DFT results

Within r2SCAN+rVV10, triclinic C12H12BrIO2 (space group P-1, no. 2) is found to have a theoretical direct band gap of 3.64 eV and a bandgap calculated with spin–orbit coupling (SOC) of 3.49 eV.